Q: What does Tersoff (force field) give for GeSi7 (Pm) (-1.2% uniaxial strain along [001])?
A: The energy relative to the unstrained cell is 1.287 meV/atom and the uniaxial stress, positive in tension is -1.679 GPa.

Task: estimate the GGA-PBEsol result for TiO2(B) (C2/m) (+2.4% biaxial strain in the (010) plane, other dimensions held).
Answer: energy relative to the unstrained cell 16.75 meV/atom and mean in-plane stress, positive in tension 9.311 GPa

Task: estimate the MACE-MPA-0 (machine-learned potential) result for In4P3N (P-43m, cubic) (biaxially strained by -1.6% in the (001) plane).
Answer: energy relative to the unstrained cell 3.735 meV/atom and mean in-plane stress, positive in tension -1.549 GPa

Q: What does PET-OMat-S (machine-learned potential) give for ordered Ge0.25Si0.75 (P3m1, trigonal) (biaxially strained by +2.4% in the (0001) plane)?
A: The energy relative to the unstrained cell is 13.96 meV/atom and the mean in-plane stress, positive in tension is 4.293 GPa.

Q: What does DFT-LDA give for ferroelectric orthorhombic HfO2 (biaxially strained by -0.75% in the (001) plane)?
A: The energy relative to the unstrained cell is 1.971 meV/atom and the mean in-plane stress, positive in tension is -3.991 GPa.

Q: What does r2SCAN meta-GGA give for WC (P63mc, hexagonal) (biaxially strained by +1% in the (0001) plane)?
A: The energy relative to the unstrained cell is 1.190 meV/atom and the mean in-plane stress, positive in tension is 1.750 GPa.

Q: What does PET-MAD-S 1.6+D3(BJ) (machine-learned potential) give for Cd2ZnCl6 (C2/m) (+0.8% biaxial strain in the (010) plane)?
A: The energy relative to the unstrained cell is 0.437 meV/atom and the mean in-plane stress, positive in tension is 0.368 GPa.

Task: estimate the GFN1-xTB (tight binding) result for CuPt-ordered GaAlAs2 (R3m) (+3.6% biaxial strain in the (0001) plane, other dimensions held).
Answer: energy relative to the unstrained cell 23.92 meV/atom and mean in-plane stress, positive in tension 4.282 GPa

Task: estimate the HSE06 hybrid DFT result for Pb3SnSe4 (P4/mmm, tetragonal) (+2.4% uniaxial deformation along [110]) (remark: doubtful: it includes the strain energy of another functional's geometry).
Answer: energy relative to the unstrained cell 10.69 meV/atom

Task: estimate the PET-MAD-S 1.6 (machine-learned potential) result for Ta2NbCrN4 (P3m1) (+3.6% biaxial strain in the (0001) plane).
Answer: energy relative to the unstrained cell 0.872 meV/atom and mean in-plane stress, positive in tension -9.920 GPa

Task: estimate the DFT-LDA result for In5GaN6 (Cm, monoclinic) (+1.6% uniaxial deformation along [001]).
Answer: energy relative to the unstrained cell 1.599 meV/atom and uniaxial stress, positive in tension 2.476 GPa

Task: estimate the PET-MAD-S 1.6 (machine-learned potential) result for AgIn (P-6m2, hexagonal) (+2.25% strain along [11-20], no Poisson relaxation).
Answer: energy relative to the unstrained cell 2.095 meV/atom and uniaxial stress, positive in tension 1.405 GPa

Task: estimate the r2SCAN meta-GGA result for KRb3Ni2O4 (Amm2, orthorhombic) (biaxially strained by -2.4% in the (001) plane) (remark: doubtful: it includes the strain energy of another functional's geometry).
Answer: energy relative to the unstrained cell -3.089 meV/atom

Task: estimate the MACE-MPA-0 (machine-learned potential) result for an ultrathin sheet of Al5InTe3Se3 (isotropic in-plane strain of +2%).
Answer: energy relative to the unstrained cell 5.833 meV/atom and mean in-plane stress, positive in tension 1.289 N/m

Task: estimate the PET-OMat-S (machine-learned potential) result for MgZn2Te3 (P3m1) (-1.6% biaxial strain in the (11-20) plane).
Answer: energy relative to the unstrained cell 3.438 meV/atom and mean in-plane stress, positive in tension -1.111 GPa

Task: estimate the GGA-PBE result for zinc-blende ZnS (biaxially strained by +1.5% in the (001) plane).
Answer: energy relative to the unstrained cell 2.456 meV/atom and mean in-plane stress, positive in tension 1.274 GPa

Q: What does PET-OMat-S (machine-learned potential) give for NbRuCo (Imma, orthorhombic) (+2% biaxial strain parallel to (100), zero out-of-plane strain)?
A: The energy relative to the unstrained cell is 17.63 meV/atom and the mean in-plane stress, positive in tension is 9.316 GPa.

Task: estimate the Tersoff (force field) result for ordered Si0.5Ge0.5 (P-6m2, hexagonal) (+2.4% biaxial strain parallel to (10-10), zero out-of-plane strain).
Answer: energy relative to the unstrained cell 15.25 meV/atom and mean in-plane stress, positive in tension 4.543 GPa

Q: What does PET-OMat-S (machine-learned potential) give for Sn3GeTe3Se (R3m) (-1% biaxial strain in the (0001) plane)?
A: The energy relative to the unstrained cell is 0.698 meV/atom and the mean in-plane stress, positive in tension is -0.365 GPa.

Q: What does MACE-MPA-0 (machine-learned potential) give for Zr2GeSiO8 (I-4) (-2.4% uniaxial strain along [001])?
A: The energy relative to the unstrained cell is 4.346 meV/atom and the uniaxial stress, positive in tension is -5.551 GPa.

Task: estimate the CHGNet 0.3.0 (machine-learned potential) result for an ultrathin sheet of NbMo2S3Se3 (isotropic in-plane strain of +0.5%).
Answer: energy relative to the unstrained cell 0.647 meV/atom and mean in-plane stress, positive in tension 0.615 N/m

Q: What does SevenNet-0 (machine-learned potential) give for CoNiCu2 (Imm2) (+3% uniaxial strain along [001], other dimensions held)?
A: The energy relative to the unstrained cell is 7.162 meV/atom and the uniaxial stress, positive in tension is 6.551 GPa.

Task: estimate the r2SCAN meta-GGA result for ordered Sn0.25Si0.75O2 (C2/m, monoclinic) (biaxially strained by -3% in the (010) plane) (remark: doubtful).
Answer: energy relative to the unstrained cell 27.53 meV/atom

Q: What does PBEsol+D3(BJ) give for InP (biaxially strained by -1% in the (001) plane)?
A: The energy relative to the unstrained cell is 1.424 meV/atom and the mean in-plane stress, positive in tension is -0.923 GPa.